rev-vdW-DF2 predicts that the band of the O-H stretch of hydrogen-bonded OH bonded to two Al (the higher in wavenumber of 2 such; one mode per cell) at the reacting site before the step O-SiMe3* + Al2Me6 → O-Al2Me5* + SiMe4 (earlier: SiMe3(NMe2) binds at O-H and loses NMe2 as HNMe2) on hydroxylated α-Al2O3(0001), with 15.3 bridging OH per nm² (1.4 nm² cell) has an average bond length for the stretching mode of 0.967 Å.
r2SCAN+rVV10 predicts that the band of the symmetric N-H stretch of weakly hydrogen-bonded NH2 bonded to Si (2 modes per cell) at the reacting site after the step N-MoF5* + NH3 → N-MoF4(NH2)* + HF (earlier: MoF6 binds at N-H and loses F as HF; one surface proton had also moved) on β-Si3N4(0001) with NH2 and NH coverages of 6.0 and 6.0 nm⁻² (1.5 nm² cell) (remark: the product may have lower forms) has an average bond length for the stretching mode of 1.011 Å, a k∥ (Cartesian, interatomic, along the bond) of 41.9 eV/Å² and a H···N hydrogen-bond length of 2.33 Å.
PBEsol predicts that the band of the antisymmetric C-H stretch of CH2 bonded to C and O (one mode per cell) at the reacting site after the step O-H* + SiMe3(OEt) → O-SiMe2(OEt)* + CH4 on α-cristobalite SiO2(101) with 4.9 single silanols per nm² (1.6 nm² cell) (remark: the product may have lower forms) has an average bond length for the stretching mode of 1.107 Å.
PBEsol predicts that the band of the Zr-O stretch of OH bonded to Zr (one mode per cell) at the reacting site after the step O-HfCl3* + H2O → O-HfCl2(OH)* + HCl (earlier: HfCl4 binds at O-H and loses Cl as HCl) on hydroxylated m-ZrO2(-111) with 4.5 bridging OH/nm² (1.3 nm² cell) (remark: the product may have lower forms) has an average bond length for the stretching mode of 2.075 Å.
r2SCAN+rVV10 predicts that the band of the Mo-O stretch of O bonded to Mo (one mode per cell) at the reacting site after the step MoO2Cl2 → MoO2Cl* + Cl* on clean (100) face of germanium with p(2×2)-ordered buckled dimers (1.3 nm² cell) (remark: the product may have lower forms) has an average bond length for the stretching mode of 1.680 Å and a k∥ (Cartesian, interatomic, along the bond) of 48.0 eV/Å².
rev-vdW-DF2 gives the band of the symmetric Si-H stretch of SiH3 bonded to Ge (one mode per cell) at the reacting site after the step SiH3CH3(g) → SiH3* + CH3* (at the two atoms of one dimer (bare Si and bare Ge)) on Si(001)-2×1 with adsorbed H on all spectator sites (2.4 nm² cell) (remark: the product may have lower forms) an average bond length for the stretching mode of 1.497 Å.
rev-vdW-DF2 predicts that the band of the antisymmetric Ru-C stretch of CH bonded to two C and Ru (mixed with the skeletal bend at Ru bonded to 10 C; skeletal bend at C bonded to three C and Ru; the higher in wavenumber of 2 such; one mode per cell) at the reacting site after the step Ru(EtCp)2 → C14H17Ru* + H* (Ru(EtCp)2 dissociates at a C-H bond of an ethyl's CH3) on Ir(111), with a quarter layer of O in fcc hollows (2×2) (1.0 nm² cell) (remark: the product may have lower forms) has an average bond length for the stretching mode of 2.199 Å.
r2SCAN+rVV10 predicts that the band of the O-H stretch of hydrogen-bonded OH bonded to two Hf (the higher in wavenumber of 2 such; one mode per cell) at the reacting site after the step N-H* + MoO2Cl2 → N-MoO2Cl* + HCl on monoclinic HfO2(001) surface after amination, with 3.8 bridging NH2 per nm² and 3.8 bridging OH per nm² (1.1 nm² cell) (remark: the product may have lower forms) has an average bond length for the stretching mode of 1.003 Å, a k∥ (Cartesian, interatomic, along the bond) of 31.2 eV/Å² and a H···O hydrogen-bond length of 1.66 Å.
r2SCAN+rVV10 gives the band of the antisymmetric Ti-Cl stretch of Cl bonded to Ru and Ti (one mode per cell) at the reacting site after the step TiCl3* → TiCl2* + Cl* (earlier: TiCl4 dissociates at its bond to Cl) on bare ruthenium (0001) substrate (1.0 nm² cell) (remark: the product may have lower forms) an average bond length for the stretching mode of 2.329 Å and a k∥ (Cartesian, interatomic, along the bond) of 7.3 eV/Å².
rev-vdW-DF2 gives the band of the S-H stretch of weakly hydrogen-bonded SH bonded to three Zn (one mode per cell) at the reacting site after the step S-H* + HfCl4 → S-HfCl3* + HCl on sphalerite-type ZnS(110) with a 2:1 mix of molecular and dissociated (SH + H) H2S, totaling one molecule per surface Zn (1.2 nm² cell) (remark: the product may have lower forms) an average bond length for the stretching mode of 1.380 Å.
rev-vdW-DF2 predicts that the band of the Ga-N stretch of NH2 bonded to Ga (2 modes per cell) at the reacting site before the step N-H* + SiMe3(NMe2) → N-SiMe3* + HNMe2 on (10-10) face of GaN whose topmost Ga atoms each carry one NH2 and whose topmost N atoms each carry one H (1.0 nm² cell) has an average bond length for the stretching mode of 1.904 Å.